Compound & Symmetry & Theory & VB-edge spin splitting Δv from r2SCAN [meV] & Conduction-band-edge spin splitting calculated with r²SCAN [meV] & r2SCAN VBM valley splitting [meV] \\
\hline
Hg3 I2 Te2 & I213 & r²SCAN with spin-orbit coupling & 39 & 1 & 39 \\